NaCuZrTe3 [Pnma], (100) surface, 22.1 Å film by r2SCAN+D3(BJ) => electron affinity 3.51 eV
Sr3BeN2O [P4/mmm], (110) surface, 10.6 Å film by HSE06 hybrid DFT => electron affinity 1.52 eV
(110)-oriented K2NiO2 surface [I4/mmm], 8.3 Å thick by LDA+U => electron affinity 2.55 eV
(110)-oriented Sr2CdSb2 surface [Cmc2_1], 9.1 Å thick by DFT (PBEsol) => electron affinity 2.35 eV